Calculated properties

* Pd3AgAu3 (P63/m): r2SCAN Pd-site field-gradient asymmetry parameter 0.49